PrFeGe₃ (No. 107) was studied in r²SCAN, where its formation energy equals -0.40 eV per atom.
Within HSE, ordered Bi₂In₀.₇₅Al₀.₂₅NbO₇ (No. 10) is found to have a formation energy of -1.81 eV per atom.
Within r²SCAN, NaCuTe (No. 194) is found to have a formation energy of -0.60 eV per atom.
Within r²SCAN, pyrochlore Sm₂Pt₂O₇ is found to have a formation energy of -2.18 eV per atom.
Within r²SCAN, Ag2Br3 (R-3c) is found to have a formation energy of -0.37 eV per atom.
Within r²SCAN, Er₄AlS₂ (No. 63) is found to have a formation energy of -1.44 eV per atom.
CaLa₂Ni₆ (No. 164) was studied in r²SCAN, where its formation energy equals -0.22 eV per atom.
Ni₂SbTe₂ (No. 194) was studied in r2SCAN+rVV10, where its formation energy equals -0.28 eV per atom.